Computed values

r2SCAN+rVV10 predicts that a small electron polaron in tetragonal InBa3Se4Br (space group I4/mcm) has a trapping energy of 0.05 eV, a level below conduction band of 0.73 eV and a distortion energy of 0.68 eV.
r2SCAN gives a small electron polaron in orthorhombic Ca2Sb2O7 (space group Imma) (remark: no self-trapped carrier was found) a trapping energy of 0.00 eV.
r2SCAN gives a small electron polaron in monoclinic CdCu2GeSe3S (space group Cm) (remark: no self-trapped carrier was found) a trapping energy of 0.00 eV.
r2SCAN predicts that a small electron polaron in monoclinic CdCu2GeTe2S2 (space group C2) (remark: no self-trapped carrier was found) has a trapping energy of 0.00 eV.
r2SCAN gives a small electron polaron in tetragonal AlCu2BS4 (space group I-4) (remark: no self-trapped carrier was found) a trapping energy of 0.00 eV.
r2SCAN+rVV10 predicts that a small electron polaron in monoclinic BaAs2 (space group Pc) (remark: no self-trapped carrier was found) has a trapping energy of 0.00 eV.
r2SCAN+rVV10 predicts that a small electron polaron in β-GeSe2 has a trapping energy of 0.03 eV, a level below conduction band of 0.73 eV and a distortion energy of 0.70 eV.
r2SCAN gives a self-trapped electron in Ba2ZnMoO6 (space group Fm-3m) a trapping energy of 0.36 eV, a level below conduction band of 1.18 eV and a distortion energy of 0.82 eV.